1. L12 LuAl3 in Pm-3m: DFT-r2SCAN mass per unit volume 5.91 g/cm³, signed distance to the hull of all other phases (positive above) -42 meV per atom, cohesive energy of the solid 4.23 eV atom⁻¹, N(EF) 0.28 per eV per atom
2. orthorhombic cesium neodymium copper selenide (CsNd2CuSe4) in Cmcm: DFT-r2SCAN mass per unit volume 5.68 g/cm³, signed distance to the hull of all other phases (positive above) -19 meV per atom
3. monoclinic lead copper telluride (PbCu2Te3) in P21/m: rev-vdW-DF2 mass per unit volume 7.51 g/cm³, signed distance to the hull of all other phases (positive above) 43 meV per atom, N(EF) 0.42 per eV per atom
4. Sr3O2(CN2) in P-3m1: DFT-r2SCAN mass per unit volume 4.12 g/cm³, signed distance to the hull of all other phases (positive above) 26 meV per atom, cohesive energy of the solid 5.49 eV atom⁻¹
5. LiSr2CuH6 in I4/mmm, no spin: r²SCAN+rVV10 mass per unit volume 3.93 g/cm³, cohesive energy of the solid 2.87 eV atom⁻¹
6. PtGa in P213: DFT-r2SCAN mass per unit volume 14.77 g/cm³, signed distance to the hull of all other phases (positive above) 32 meV per atom, cohesive energy of the solid 4.94 eV atom⁻¹, N(EF) 0.21 per eV per atom
7. Zn7Sb2 in R-3m: r²SCAN+rVV10 mass per unit volume 6.81 g/cm³, signed distance to the hull of all other phases (positive above) 261 meV per atom, cohesive energy of the solid 1.69 eV atom⁻¹, N(EF) 0.37 per eV per atom
8. orthorhombic lithium calcium lanthanum selenide (LiCaLaSe3) in Cmcm: r²SCAN+rVV10 mass per unit volume 4.48 g/cm³, cohesive energy of the solid 4.77 eV atom⁻¹
9. monoclinic barium manganese cadmium arsenide (Ba2MnCd3As4) in P21/m: r²SCAN+rVV10 mass per unit volume 6.04 g/cm³, signed distance to the hull of all other phases (positive above) 25 meV per atom, cohesive energy of the solid 3.24 eV atom⁻¹
10. BaPt2Bi2 in P4/nmm: r²SCAN+rVV10 mass per unit volume 12.05 g/cm³, signed distance to the hull of all other phases (positive above) 19 meV per atom, cohesive energy of the solid 4.58 eV atom⁻¹, N(EF) 0.55 per eV per atom
11. tetragonal lithium platinum gold hydride (Li4Pt3AuH4) in P4/mmm: vdW-DF-cx mass per unit volume 11.37 g/cm³, signed distance to the hull of all other phases (positive above) 46 meV per atom, N(EF) 0.20 per eV per atom
12. Heusler Ru2TaAl in Fm-3m: DFT-r2SCAN mass per unit volume 11.73 g/cm³, signed distance to the hull of all other phases (positive above) -205 meV per atom, cohesive energy of the solid 6.87 eV atom⁻¹, N(EF) 0.01 per eV per atom
13. tetragonal zinc gallium aluminum selenide (ZnGaAlSe4) in I-4: r²SCAN+rVV10 mass per unit volume 4.77 g/cm³, signed distance to the hull of all other phases (positive above) 1 meV per atom, cohesive energy of the solid 3.62 eV atom⁻¹
14. cubic intermetallic MgZrRhTl in F-43m: r²SCAN+rVV10 mass per unit volume 9.72 g/cm³, signed distance to the hull of all other phases (positive above) 145 meV per atom, cohesive energy of the solid 4.33 eV atom⁻¹
15. hexagonal Th5BBi3 in P63/mcm: r²SCAN+rVV10 mass per unit volume 11.69 g/cm³, signed distance to the hull of all other phases (positive above) -42 meV per atom, cohesive energy of the solid 5.75 eV atom⁻¹, N(EF) 0.58 per eV per atom
16. orthorhombic intermetallic NaRhIn2 in Cmcm: DFT-r2SCAN mass per unit volume 6.86 g/cm³, signed distance to the hull of all other phases (positive above) 72 meV per atom, cohesive energy of the solid 3.14 eV atom⁻¹, N(EF) 0.38 per eV per atom
17. orthorhombic YTeCl in Pmmn: r²SCAN+rVV10 mass per unit volume 4.24 g/cm³, signed distance to the hull of all other phases (positive above) 40 meV per atom, cohesive energy of the solid 4.81 eV atom⁻¹
18. tetragonal intermetallic PrPd2In7 in I4/mmm: r²SCAN+rVV10 mass per unit volume 8.33 g/cm³, signed distance to the hull of all other phases (positive above) -5 meV per atom, N(EF) 0.29 per eV per atom
19. LaGa2I5 in P21/m: r²SCAN+rVV10 mass per unit volume 5.05 g/cm³, signed distance to the hull of all other phases (positive above) 72 meV per atom, cohesive energy of the solid 3.20 eV atom⁻¹
20. monoclinic thallium hafnium sulfide (Tl2HfS3) in P21/m: DFT-r2SCAN mass per unit volume 7.29 g/cm³, signed distance to the hull of all other phases (positive above) -12 meV per atom, cohesive energy of the solid 4.41 eV atom⁻¹
21. BaCa3Zr4O12 in Im-3: DFT-r2SCAN mass per unit volume 5.01 g/cm³, cohesive energy of the solid 6.83 eV atom⁻¹
22. rhombohedral thallium lead molybdenum oxide (Tl2PbMo2O8) in R-3m: r²SCAN+rVV10 mass per unit volume 7.01 g/cm³, signed distance to the hull of all other phases (positive above) 27 meV per atom, cohesive energy of the solid 5.08 eV atom⁻¹
23. cubic copper titanium telluride (Cu3TiTe4) in P-43m: r²SCAN+rVV10 mass per unit volume 6.17 g/cm³, signed distance to the hull of all other phases (positive above) 10 meV per atom, cohesive energy of the solid 3.79 eV atom⁻¹, N(EF) 0.86 per eV per atom
24. tetragonal intermetallic CaPd2Bi2 in P4/nmm: DFT-r2SCAN mass per unit volume 8.96 g/cm³, signed distance to the hull of all other phases (positive above) 76 meV per atom, cohesive energy of the solid 3.51 eV atom⁻¹, N(EF) 0.412 per eV per atom
25. trigonal Pb3MgTe2I4 in P-3m1: vdW-DF3-opt2 mass per unit volume 6.35 g/cm³, signed distance to the hull of all other phases (positive above) 28 meV per atom
26. rhombohedral actinium hydride (Ac2H) in R3m: r²SCAN+rVV10 mass per unit volume 7.63 g/cm³, signed distance to the hull of all other phases (positive above) 65 meV per atom, cohesive energy of the solid 3.62 eV atom⁻¹, N(EF) 0.65 per eV per atom
27. cotunnite-type ZrO2 in Pnma: DFT-r2SCAN mass per unit volume 6.74 g/cm³, signed distance to the hull of all other phases (positive above) 89 meV per atom, cohesive energy of the solid 7.44 eV atom⁻¹ [experiment: ZrO2 (monoclinic, P21/c): cohesive energy = 7.562 eV per atom (0 K); ZrO2 (phase not stated): density = 5.9 g/cm³ (ceramic, given as specific gravity)]
28. cubic sodium thallium chloride (NaTl3Cl4) in Pm-3m: DFT-r2SCAN mass per unit volume 5.12 g/cm³, signed distance to the hull of all other phases (positive above) 55 meV per atom, cohesive energy of the solid 2.92 eV atom⁻¹
29. FeNiBeSi2 in P3m1: DFT-r2SCAN mass per unit volume 5.30 g/cm³, signed distance to the hull of all other phases (positive above) 62 meV per atom, cohesive energy of the solid 4.80 eV atom⁻¹, N(EF) 0.29 per eV per atom
30. monoclinic WSeBr4 in Cm: r²SCAN+rVV10 mass per unit volume 5.40 g/cm³, signed distance to the hull of all other phases (positive above) 70 meV per atom, cohesive energy of the solid 3.29 eV atom⁻¹
31. trigonal zirconium nickel phosphide (ZrNiP8) in P-31c: DFT-r2SCAN mass per unit volume 4.07 g/cm³, cohesive energy of the solid 4.17 eV atom⁻¹, N(EF) 0.29 per eV per atom
32. dolomite-type BaTi(BO3)2 in R-3: DFT-PBEsol mass per unit volume 4.23 g/cm³